B1 scandium(III) nitride
functional: MACE-MPA-0 (machine-learned potential)
arithmetic mean of the Voigt and Reuss shear moduli: 164.3 GPa
isotropic Young's modulus in the Voigt–Reuss–Hill (VRH) scheme: 383.8 GPa
elastic modulus C11: 387.8 GPa
elastic modulus C12: 94.81 GPa
elastic modulus C44: 177.5 GPa
Voigt-Reuss-Hill Poisson ratio ν_VRH: 0.168

tetragonal SrPbTi2O6 in P4/mmm, P = 6 GPa
functional: PBE
remark: doubtful
reciprocal of the direction-averaged inverse hole effective mass: 1.421 m_0

trigonal tellurium, biaxial ε∥ = -0.8%, (0001) plane
functional: PET-MAD-S 1.6+D3(BJ) (machine-learned potential)
strain energy per atom: 0.272 meV/atom
average in-plane stress (tensile positive): -0.158 GPa

trigonal ZrMo3N4 in P-3m1, P = 6 GPa
functional: LDA
electronic density of states near the Fermi level (within about 0.2 eV): 0.377 states/eV per atom